We ran PBEsol+D3(BJ) on GaSiCN (space group P3m1) and found that its computed minimum direct energy gap is 2.840 eV.

We ran r²SCAN+D4+SOC on Ca4BiTe2Br (space group I4/mmm) and found that its average volume per atom is 31.8 Å^3/atom.